Computed values

At the ωB97M-V//ωB97X-D3(BJ) level, the gas-phase ion-pair formation e⁻ + SiH2(NHtBu) → SiH(NHtBu)⁺ + H⁻ + e⁻ (remark: not checked against measurements) shows a thermochemical threshold energy at 0 K of 9.22 eV.

According to r²SCAN-D4//ωB97X-D3(BJ), the gas-phase ion-pair formation e⁻ + BCl(NMe2)2 → BCl(NMe2)⁺ + NMe2⁻ + e⁻ (remark: not checked against measurements) has a thermochemical threshold energy at 0 K of 10.50 eV.